Simulation summary

Task: estimate the detailed balance with unit sticking on r2SCAN+rVV10//rev-vdW-DF2 result for SiH2I2 adspecies on the Si termination of NiSi2(111) (remark: the same calculation in rev-vdW-DF2 missed its lab check on binding energies).
Answer: base-10 logarithm of the desorption rate constant in s⁻¹ at 200 °C 11.6, base-10 logarithm of the desorption rate constant in s⁻¹ at 300 °C 12.4 and base-10 logarithm of the desorption rate constant in s⁻¹ at 400 °C 13.0

Q: What does HSE06 on r2SCAN geometries give for an O atom (bonded to 3 In and 1 Zn; 3.67 Å from the defect) at interstitial H (charge +1; as a hydroxyl; nearest metals In at 2.6 Å, In at 2.7 Å, In at 2.8 Å, Ga at 2.8 Å and Zn at 2.9 Å) in amorphous InGaZnO4 (cooled at 270 K/ps) (remark: such values missed their lab check; a learned potential made the glass; includes a lasting rearrangement of the glass)?
A: The ¹⁷O QCC (C_Q) is 1.56 MHz.

Q: What does rev-vdW-DF2 give for the reaction C2H5* → CH3* + CH2* on Al/Ni-terminated NiAl(110)?
A: The C···C distance in the TS, breaking bond is 2.12 Å, the magnitude of the TS imaginary frequency with the slab atoms held fixed is 378 1/cm, the q_Bader(ads) at the TS is -0.72 e and the ZPE correction to Ea,fwd is -0.10 eV.

Q: What does HSE06 give for an H interstitial near where Al2O3 meets the (0001) face of GaN (2.5 Å into the GaN from interface 1, the Ga face, (0001), of GaN against Al2O3, bonded to 1 N at charge +1, bonded to 2 Ga at charge -1, Fermi level at the VBM of GaN, against H2 molecules) (remark: one site in one model; its depth differs with its charge; not checked against measurements)?
A: The defect formation energy E_f for q = +1 is -1.41 eV.

Q: What does RPBE ΔSCF on r2SCAN+rVV10 geometries give for a C atom (in CH3; bonded to 3 H, and to 3 Ru of the surface) of reacted AlMe2(OiPr) (split into C4H10AlO (on Ru) and CH3 (on Ru)) on Ru(0001) (clean surface) (coverage 0.99 per nm²) (remark: not checked against measurements; other products may be lower)?
A: The C 1s XPS chemical shift from C bound to 3 H and one Al in gas-phase (CH3)2AlOCH(CH3)2, with the work function of the surface before adsorption added is -0.44 eV.

Task: estimate the r2SCAN+rVV10 result for an unsupported 8-cation-layer (011) slab cleaved from ferroelectric o-ZrO2 (Pca21) (polar axis c, in-plane lattice relaxed, with areas as cut, bare, faces named by its polarization as cut) (remark: this method missed its lab check; the film left that phase as it relaxed, and what it became depends on the search).
Answer: percent change in the distance between cation planes 1 and 2 with respect to the bulk (counting from the positively polarized surface) -39.0 %, percent change in the distance between cation planes 2 and 3 with respect to the bulk (counting from the positively polarized surface) 45.6 %, percent change in the distance between cation planes 3 and 4 with respect to the bulk (counting from the positively polarized surface) -31.7 %, percent change in the distance between cation planes 4 and 5 with respect to the bulk (counting from the positively polarized surface) 41.5 %, percent change in the distance between cation planes 5 and 6 with respect to the bulk (counting from the positively polarized surface) -31.6 % and percent change in the distance between cation planes 6 and 7 with respect to the bulk (counting from the positively polarized surface) 45.6 %

Q: What does PBEsol ΔSCF on r2SCAN geometries give for Sb at the Si position (SbSi) in orthorhombic disilicon dinitride oxide in Cmc2_1, #36 (charge +1, atom: N with 2 Si at 1.73 to 1.74 Å and 1 Sb at 1.92 Å, 1.9 Å from the defect) (remark: such values missed their lab check)?
A: The N 1s core-level binding energy shift from the defect-free crystal is 1.19 eV.

Task: estimate the optB88-vdW//rev-vdW-DF2 result for Mo(NH2)F2* → Mo(NH2)F* + F* on the Mo/N-terminated β-Mo2N(001) surface (remark: this method puts whole depositions too far uphill).
Answer: ΔE_rxn (species adsorbed separately) -0.05 eV